Simulation summary

## Mn4GaC2As (space group P-6m2), (11-20) surface, 4.4 Å film
DFT-PBEsol results
E$_{surf}$: 2.1 J/m2